AlBN2 (Pc), +0.5% uniaxial strain along [001] by r²SCAN+rVV10 -> mean atomic volume 9 A^3/atom